First-principles data

Compound & Symmetry & Case & Theory & Result \\
\hline
monoclinic AlY$_2$Si$_2$ & C2/m & As on the Si site, 1 in 14 & GGA-PBE & substitution energy -0.69 eV \\
rhombohedral Ge$_5$SSe$_2$Te$_2$ & R3m & - & GGA-PBEsol & formation energy -0.18 eV/atom \\
CuSnP2 & I-42d & (110) surface, 5.9 Å film & LDA & work function 5.14 eV \\
monoclinic ZrHf$_2$SSe$_5$ & Cm & freestanding sheet, 1 layer & LDA & calculated band gap 0.60 eV \\